{"formula": "gaseous HOF", "case": "name: hypofluorous acid", "xc": "ωB97M-V//ωB97X-D3(BJ)", "O 2p share of the extra electron's orbital in the fragmented anion [%]": 52, "F 2p share of the extra electron's orbital in the fragmented anion [%]": 47, "root-mean-square radius of the extra electron's orbital in the fragmented anion [Å]": 1.5}
{"formula": "gaseous CHF2OCH3", "case": "name: difluoromethyl methyl ether", "xc": "ωB97M-V//ωB97X-D3(BJ)", "remark": "the ion is at best metastable", "O 2p share of the extra electron's orbital in the fragmented anion [%]": 71, "H 1s share of the extra electron's orbital in the fragmented anion [%]": 12, "F 2p share of the extra electron's orbital in the fragmented anion [%]": 9, "C 2p share of the extra electron's orbital in the fragmented anion [%]": 6, "root-mean-square radius of the extra electron's orbital in the fragmented anion [Å]": 1.5}
{"formula": "gaseous NH2OH", "case": "name: hydroxylamine", "xc": "ωB97M-V//ωB97X-D3(BJ)", "remark": "the ion is at best metastable", "O 2p share of the extra electron's orbital in the fragmented anion [%]": 85, "N 2p share of the extra electron's orbital in the fragmented anion [%]": 12, "root-mean-square radius of the extra electron's orbital in the fragmented anion [Å]": 1.4}
{"formula": "gaseous HCOOMe", "case": "name: methyl formate", "xc": "ωB97M-V//ωB97X-D3(BJ)", "remark": "the ion is at best metastable", "O 2p share of the extra electron's orbital in the fragmented anion [%]": 84, "H 1s share of the extra electron's orbital in the fragmented anion [%]": 13, "root-mean-square radius of the extra electron's orbital in the fragmented anion [Å]": 1.3}